Calculated properties

single Ge adatom on the Ti(0001) surface
functional: DFT-PBEsol
remark: the program warned about an electronic state
shortest adatom–Ti bond length at the global-minimum site: 2.56 angstrom
adsorption height at the most stable site, measured from the clean surface's topmost atom: 1.89 angstrom
abs(μ_spin) on the adatom (Hirshfeld, lowest site): 0.00 μB